Calculated properties

* BN (P-6m2), uniaxially strained by -3% along [1-100]: GFN1-xTB (tight binding) strain energy 20.75 meV per atom, uniaxial stress σ (positive in tension) -24.12 GPa
* SrAg2PbCl6 (R-3), +0.75% uniaxial strain along [1-100]: r2SCAN meta-GGA strain energy 0.088 meV per atom, uniaxial stress σ (positive in tension) 0.129 GPa
* ZrCoAs (F-43m), +2.4% biaxial strain in the (001) plane, other dimensions held: SCAN0 strain energy 22.80 meV per atom, mean in-plane normal stress in the tension-positive convention 9.344 GPa
* GaIn2Na3O6 (P-31m), uniaxially strained by -2% along [0001]: r2SCAN meta-GGA strain energy 3.455 meV per atom, uniaxial stress σ (positive in tension) -4.704 GPa
* WO3 (P-421m), -0.75% biaxial strain in the (100) plane: TM (remark: doubtful: the cells may differ in a second way, such as a distortion that only some of them made, so their differences needn't come from the stated change) strain energy -3.939 meV per atom
* AlBN2 (P-4m2), -0.75% biaxial strain parallel to (110): TM strain energy 1.392 meV per atom, mean in-plane normal stress in the tension-positive convention -3.511 GPa
* AgCuSe4SiZn (I-4), -1% biaxial strain parallel to (100): r2SCAN meta-GGA strain energy 0.996 meV per atom, mean in-plane normal stress in the tension-positive convention -0.718 GPa
* CCsFO3Sr (P-6m2), +1.5% equibiaxial strain in (11-20), other strain components zero: SevenNet-0 (machine-learned potential) strain energy 2.420 meV per atom, mean in-plane normal stress in the tension-positive convention 1.345 GPa
* Li7O6Ta (R3), +2.4% equibiaxial strain in (0001), other strain components zero: GGA-PBEsol strain energy 6.930 meV per atom, mean in-plane normal stress in the tension-positive convention 4.768 GPa
* AlB4N5 (I-4), +1.5% biaxial strain parallel to (001): r2SCAN meta-GGA strain energy 5.987 meV per atom, mean in-plane normal stress in the tension-positive convention 9.826 GPa
* AgSScSe (Cm), -3% biaxial strain parallel to (010): optPBE-vdW strain energy 13.58 meV per atom, mean in-plane normal stress in the tension-positive convention -3.417 GPa
* C2SiTi (R3m), +2% biaxial strain parallel to (0001): rev-vdW-DF2 strain energy 10.97 meV per atom, mean in-plane normal stress in the tension-positive convention 7.322 GPa
* SrAl2C2 (P-3m1), -1% biaxial strain in the (0001) plane: r2SCAN meta-GGA strain energy 2.834 meV per atom, mean in-plane normal stress in the tension-positive convention -3.198 GPa
* V3Al (P4/mmm), -2.4% biaxial strain in the (100) plane, other dimensions held: MACE-MPA-0 (machine-learned potential) strain energy 17.39 meV per atom, mean in-plane normal stress in the tension-positive convention -9.096 GPa
* Ag2HgS3SeSn (Cm), uniaxially strained by +1% along [010]: BEEF-vdW strain energy 0.285 meV per atom, uniaxial stress σ (positive in tension) 0.350 GPa
* CCdN2 (R-3m), -0.5% biaxial strain parallel to (0001): r2SCAN+D3(BJ)-ATM strain energy 0.281 meV per atom, mean in-plane normal stress in the tension-positive convention -0.692 GPa
* Al4CO4 (Cmc21), +1% biaxial strain parallel to (001): DFT-LDA strain energy 1.849 meV per atom, mean in-plane normal stress in the tension-positive convention 2.439 GPa
* MgMoN2 (P63/mmc), -3% biaxial strain parallel to (10-10): optB88-vdW strain energy 34.02 meV per atom, mean in-plane normal stress in the tension-positive convention -19.18 GPa
* L-FMg2N, +1% biaxial strain parallel to (110): GGA-PBEsol strain energy 1.439 meV per atom, mean in-plane normal stress in the tension-positive convention 2.416 GPa
* AgFPbSe (P4/nmm), -1.5% equibiaxial strain in (001), other strain components zero: GGA-PBEsol strain energy 4.641 meV per atom, mean in-plane normal stress in the tension-positive convention -2.638 GPa
* tetragonal SrHfO3 (I4/mcm), +3% biaxial strain in the (001) plane: r2SCAN meta-GGA strain energy 23.17 meV per atom, mean in-plane normal stress in the tension-positive convention 8.661 GPa
* kotulskite (PdTe), +1.2% biaxial strain parallel to (10-10): PET-MAD-S 1.6 (machine-learned potential) strain energy 1.006 meV per atom, mean in-plane normal stress in the tension-positive convention 0.661 GPa
* O6Pb2TiZr (Cm), -3% biaxial strain parallel to (010): r2SCAN meta-GGA strain energy 19.43 meV per atom, mean in-plane normal stress in the tension-positive convention -7.886 GPa
* BrCl4ITl2Zr (Cm), +4.5% equibiaxial strain in (001), other strain components zero: r2SCAN meta-GGA strain energy 11.14 meV per atom, mean in-plane normal stress in the tension-positive convention 1.038 GPa
* AsBi3Ga3In (Amm2), +0.5% biaxial strain parallel to (001): r2SCAN meta-GGA strain energy 0.302 meV per atom, mean in-plane normal stress in the tension-positive convention 0.301 GPa
* ordered BaS0.25Se0.75 (Cmmm), +1.2% biaxial strain parallel to (100): r2SCAN meta-GGA strain energy 2.410 meV per atom, mean in-plane normal stress in the tension-positive convention 0.885 GPa
* Mg5S4Te (I-4m2), +2% biaxial strain in the (001) plane, other dimensions held: GGA-PBEsol strain energy 6.684 meV per atom, mean in-plane normal stress in the tension-positive convention 2.106 GPa
* BeMg2Te5Zn2 (R3m), uniaxially strained by +1.2% along [1-100]: PET-OMAD-S+D3(BJ) (machine-learned potential) strain energy 0.725 meV per atom, uniaxial stress σ (positive in tension) 0.666 GPa
* zinc-blende BeTe, uniaxially strained by +0.75% along [001]: r2SCAN meta-GGA strain energy 0.313 meV per atom, uniaxial stress σ (positive in tension) 0.606 GPa
* wurtzite OZn, +2.4% equibiaxial strain in (10-10), other strain components zero: MACE-MPA-0 (machine-learned potential) strain energy 12.10 meV per atom, mean in-plane normal stress in the tension-positive convention 6.148 GPa
* AgLaLi2P2 (P-3m1), uniaxially strained by +3% along [0001]: PET-MAD-S 1.6 (machine-learned potential) strain energy 5.241 meV per atom, uniaxial stress σ (positive in tension) 3.058 GPa
* AgAlS2 (P3m1), +1% biaxial strain parallel to (10-10): PET-OMAD-S (machine-learned potential) strain energy 1.766 meV per atom, mean in-plane normal stress in the tension-positive convention 1.615 GPa